Computed values

- Ba2Pd(PO4)2 in C2/m, (20-1)-oriented surface, Ba-terminated, with O beneath, from the bulk band edges: HSE electron affinity (EA) 1.70 eV
- Ba5Ru2O9(O2) in C2/c, (001)-oriented surface, terminated by half a layer of O, with Ba and O beneath, from the bulk band edges: r²SCAN electron affinity (EA) 1.54 eV